When Nb at the (10-11)[1-210] symmetric tilt grain boundary in hcp Ru (substituting for Ru 2.3 Å from the boundary plane, one solute atom per 0.66 nm²) is calculated with r²SCAN (remark: this method missed its lab check), the segregation energy from a substitutional site in bulk Ru (negative if bound) is -0.15 eV.